bilayer of H-WSeTe (Se-W-Te from the bottom) on H-WSeTe (Te-W-Se from the bottom) in AbA CbC stacking, anion positions in capital letters, lowest atomic plane first by LDA (remark: not checked against measurements) → total energy minus that of the AbA BaB stacking sequence 22.68 meV per unit cell, van der Waals gap (distance between facing atomic planes) 3.052 Å, interlayer shear mode frequency in the rigid-layer approximation 12.6 cm^-1, rigid-layer compressional mode frequency 21.7 cm^-1
bilayer of H-MoSTe (Te-Mo-S from the bottom) on H-MoSTe (S-Mo-Te from the bottom) midway between AbA BaB and AbA CbC stacking, anion positions in capital letters, lowest atomic plane first by optB86b-vdW (remark: not checked against measurements; sensitive to the choice of valence shells) → total energy minus that of the AbA BaB stacking sequence 40.25 meV per unit cell, van der Waals gap (distance between facing atomic planes) 3.747 Å